## Al (Fm-3m), brittle cleavage along a (111) sheet of V solutes occupying Al lattice sites, 3.63 V per nm² or 1 per 4 primitive cells of the plane, neutral cell, cut between atomic planes 2.30 Å apart
RPBE on rescaled r2SCAN geometries results
remark: not checked against measurements
relaxed work of separation W<sub>sep</sub> (both surfaces combined): 1.736 J/m2

## Cu (Fm-3m), brittle cleavage along a (111) sheet of V solutes occupying Cu lattice sites, 4.52 V per nm² or 1 per 4 primitive cells of the plane, neutral cell, cut between atomic planes 2.06 Å apart
r2SCAN+rVV10 on r2SCAN geometries results
remark: not checked against measurements
relaxed work of separation W<sub>sep</sub> (both surfaces combined): 3.75 J/m2

## Rh (Fm-3m), cleavage along the (100) plane, cut between atomic planes 1.90 Å apart
PBEsol on rescaled r2SCAN geometries results
remark: not checked against measurements
Griffith work of fracture after relaxation in a 1×1 in-plane cell (both fracture surfaces together): 5.69 J/m2
sum of the unrelaxed surface energies of the two cleavage faces (γ<sub>1</sub> + γ<sub>2</sub>): 5.82 J/m2
critical stress σ<sub>c</sub> for rigid cleavage, estimated at the r²SCAN peak-stress opening: 39.4 GPa

## TaN (P-6m2), cleavage on the (0001) plane, WC-type structure, with a stepped cut in a cell of 2.94 × 5.09 Å
PBEsol on rescaled r2SCAN geometries results
remark: not checked against measurements; may be of another magnetic state
ideal work of separation to form two relaxed surfaces in the most favorable configuration found with r2SCAN: 7.25 J/m2

## Co (P63/mmc), cleavage through a sheet of Al on Co sites in the (0001) plane, 4.78 Al per nm² or 1 per 4 primitive cells of the plane, neutral cell, cut between atomic planes 1.98 Å apart
RPBE on rescaled PBEsol geometries results
remark: not checked against measurements
relaxed work of separation W<sub>sep</sub> (both surfaces combined): 3.47 J/m2

## N<sub>4</sub>Si<sub>3</sub> (P6<sub>3</sub>/m), cleavage along the (0001) plane, β-Si3N4-type structure, cut between atomic planes 1.45 Å apart, with Si and N outermost on both sides
PBEsol on rescaled r2SCAN geometries results
remark: not checked against measurements; may depend on the slab's thickness
Griffith work of fracture after relaxation in a 1×1 in-plane cell (both fracture surfaces together): 5.23 J/m2

## Ru (P63/mmc), cleavage through a sheet of Cu on Ru sites in the (0001) plane, 3.95 Cu per nm² or 1 per 4 primitive cells of the plane, neutral cell, cut between atomic planes 2.13 Å apart
DFT-r2SCAN results
remark: not checked against measurements
relaxed work of separation W<sub>sep</sub> (both surfaces combined): 5.11 J/m2

## Mo (Im-3m), brittle cleavage along a (110) sheet of S solutes occupying Mo lattice sites, 3.56 S per nm² or 1 per 4 primitive cells of the plane, neutral cell, cut between atomic planes 2.23 Å apart
r2SCAN+rVV10 on r2SCAN geometries results
remark: not checked against measurements
relaxed work of separation W<sub>sep</sub> (both surfaces combined): 5.05 J/m2